Computed values

hybrid DFT (HSE06) predicts that BaNd2S4 in Pnma has a ρ$_{calc}$ of 4.77 g/cm3 and an energy relative to competing phases of -33 meV/atom. Experimentally, BaNd2S4 (Pnma) has a density of 4.83 g/cm³ (CaFe2O4 type, X-ray density). DFT (r2SCAN) gives K2Na2Gd4Nb2O13 in C2/c a ρ$_{calc}$ of 5.64 g/cm3, an energy relative to competing phases of -7 meV/atom and an E$_{coh}$ per atom of 6.12 eV per atom. DFT (r2SCAN) gives BGe$_{12}$Ni$_{24}$Sc$_6$ in #10 (no spin) a ρ$_{calc}$ of 7.53 g/cm3, an E$_{coh}$ per atom of 4.85 eV per atom and a density of states at the Fermi level of 0.686 per eV per atom. DFT (r2SCAN) gives BaRh$_2$Si$_9$ in #15 a ρ$_{calc}$ of 4.76 g/cm3, an energy relative to competing phases of 12 meV/atom and an E$_{coh}$ per atom of 4.96 eV per atom. DFT (r2SCAN) predicts that BaPd3Zn2 in P6/mmm has a ρ$_{calc}$ of 8.58 g/cm3, an energy relative to competing phases of -57 meV/atom, an E$_{coh}$ per atom of 3.54 eV per atom and a density of states at the Fermi level of 0.28 per eV per atom. DFT (r2SCAN) predicts that PaScTc$_2$ in #225 has a ρ$_{calc}$ of 10.67 g/cm3, an energy relative to competing phases of -26 meV/atom, an E$_{coh}$ per atom of 6.09 eV per atom and a density of states at the Fermi level of 0.65 per eV per atom. r2SCAN0 predicts that Ca$_8$CuO$_{32}$Sr$_{23}$ in #47 has a ρ$_{calc}$ of 4.73 g/cm3 and an energy relative to competing phases of 67 meV/atom. DFT (r2SCAN) gives Ag$_2$BeSe$_4$Sn in #121 a ρ$_{calc}$ of 5.60 g/cm3, an energy relative to competing phases of 39 meV/atom and an E$_{coh}$ per atom of 3.28 eV per atom. DFT-PBEsol predicts that pentatitanium trisilicide in #140 has a ρ$_{calc}$ of 4.53 g/cm3, an energy relative to competing phases of 23 meV/atom and a density of states at the Fermi level of 0.65 per eV per atom. In experiments on Ti5Si3 (P63/mcm), the density is 4.32 g/cm³ (pycnometry). DFT (r2SCAN) predicts that Bi$_2$CsCuS$_4$ in #36 has a ρ$_{calc}$ of 5.71 g/cm3, an energy relative to competing phases of 10 meV/atom and an E$_{coh}$ per atom of 3.26 eV per atom. DFT (r2SCAN) gives Ga$_3$La$_2$Pd$_5$ in #72 a ρ$_{calc}$ of 8.74 g/cm3, an energy relative to competing phases of 21 meV/atom, an E$_{coh}$ per atom of 4.53 eV per atom and a density of states at the Fermi level of 0.54 per eV per atom. DFT (r2SCAN) gives Mo$_{16}$Ni$_{31}$Sb in #42 a ρ$_{calc}$ of 9.83 g/cm3, an energy relative to competing phases of 43 meV/atom, an E$_{coh}$ per atom of 4.95 eV per atom and a density of states at the Fermi level of 0.70 per eV per atom. DFT (r2SCAN) predicts that AlMg$_3$Rh$_4$ in #123 has a ρ$_{calc}$ of 7.42 g/cm3, an energy relative to competing phases of 8 meV/atom, an E$_{coh}$ per atom of 4.49 eV per atom and a density of states at the Fermi level of 0.39 per eV per atom. DFT (r2SCAN) predicts that MgTi5Ga3 in P63/mcm has a ρ$_{calc}$ of 5.38 g/cm3, an energy relative to competing phases of 46 meV/atom, an E$_{coh}$ per atom of 4.14 eV per atom and a density of states at the Fermi level of 0.74 per eV per atom. r2SCAN+rVV10 predicts that rhombohedral BiAlO3 in R3c has a ρ$_{calc}$ of 8.59 g/cm3, an energy relative to competing phases of 29 meV/atom and an E$_{coh}$ per atom of 5.29 eV per atom. As measured, it has a density of 8.201 g/cm³ (perovskite, from unit-cell volume). r2SCAN+rVV10 predicts that Na$_3$O$_4$Zn$_2$ in #58 has a ρ$_{calc}$ of 4.01 g/cm3, an energy relative to competing phases of 60 meV/atom, an E$_{coh}$ per atom of 3.48 eV per atom and a density of states at the Fermi level of 0.41 per eV per atom. DFT (r2SCAN) predicts that TlAgS2 in I-42d has a ρ$_{calc}$ of 6.07 g/cm3, an energy relative to competing phases of 7 meV/atom, an E$_{coh}$ per atom of 2.94 eV per atom and a density of states at the Fermi level of 0.01 per eV per atom. r2SCAN+rVV10 predicts that Hf5N2 in C2/c has a ρ$_{calc}$ of 13.37 g/cm3, an energy relative to competing phases of 23 meV/atom, an E$_{coh}$ per atom of 7.35 eV per atom and a density of states at the Fermi level of 0.55 per eV per atom. r2SCAN+rVV10 predicts that Pb$_{27}$Sn$_8$Te$_{36}$V in #25 has a ρ$_{calc}$ of 7.72 g/cm3 and an E$_{coh}$ per atom of 3.30 eV per atom. r2SCAN+rVV10 gives CeAuGa3 in I4mm a ρ$_{calc}$ of 9.13 g/cm3, an energy relative to competing phases of -21 meV/atom, an E$_{coh}$ per atom of 4.11 eV per atom and a density of states at the Fermi level of 0.33 per eV per atom. r2SCAN+rVV10 predicts that BaCu in #194 has a ρ$_{calc}$ of 4.79 g/cm3, an energy relative to competing phases of -14 meV/atom, an E$_{coh}$ per atom of 3.20 eV per atom and a density of states at the Fermi level of 0.51 per eV per atom. r2SCAN+rVV10 gives Bi$_5$NaNb$_4$O$_{18}$ in #8 a ρ$_{calc}$ of 7.72 g/cm3, an energy relative to competing phases of -9 meV/atom and an E$_{coh}$ per atom of 5.56 eV per atom. DFT (r2SCAN) predicts that AlCu$_3$Pt$_4$ in #139 has a ρ$_{calc}$ of 15.25 g/cm3, an energy relative to competing phases of -4 meV/atom, an E$_{coh}$ per atom of 5.23 eV per atom and a density of states at the Fermi level of 0.37 per eV per atom. DFT (r2SCAN) predicts that Na$_4$Se$_4$Si in #62 has a ρ$_{calc}$ of 3.09 g/cm3, an energy relative to competing phases of 9 meV/atom and an E$_{coh}$ per atom of 3.26 eV per atom.